DFT results

r2SCAN on HSE06 geometries run on monoclinic HfO2 (P21/c), Os on Hf's site, charge -1, spin 1/2, about C1 symmetry, nucleus: O with 1 Os at 2.01 Å and 2 Hf at 2.01 to 2.12 Å, 2.01 Å from the atom with the most spin finished: ¹⁷O C_Q = -3.34 MHz, Voronoi spin population of the atom = 0.043 electrons